DFT results

When the gas-phase abstraction Al(CH3CH(CH3)O)(CH3)2 + OH → Al(CH3CH(CH3)O)(CH2)(CH3) + H2O is calculated with ωB97X-D3(BJ), the reaction entropy at 298 K and 1 bar is 2.0 J/(mol K) and the zero-point contribution to the reaction enthalpy is 0.5 kJ/mol.
When the gas-phase ligand-exchange reaction Rh(CH2CHCH2)3 + BH3 → RhH(CH2CHCH2)2 + BH2CH2CHCH2 is calculated with ωB97X-D3(BJ), the reaction entropy at 298 K and 1 bar is 48.9 J/(mol K) and the zero-point contribution to the reaction enthalpy is 2.4 kJ/mol.